Calculated properties

Q: What does TASK give for BaSrCa₂Sb₂O [I4mm]?
A: The me* is 0.26 mₑ.

Q: What does DFT-r2SCAN give for ordered Cs₀.₅K₀.₅BeBr₃ [Cm] (+0.75% (100) biaxial strain) (remark: without LO-TO splitting)?
A: The highest phonon wavenumber at q = 0 (without LO–TO splitting) is 539 cm-1.

Q: What does DFT (LDA) give for HfIn₃N₄ [Pm3̄m] (+1.6% equibiaxial strain in (110), other strain components zero)?
A: The near-Fermi-level density of states (DOS, window half-width ≈ 0.2 eV) is 0.270 states/eV per atom.

Task: estimate the DFT-PBEsol result for BeCdSSe [P3m1].
Answer: directionally averaged hole effective mass (harmonic mean) 0.352 mₑ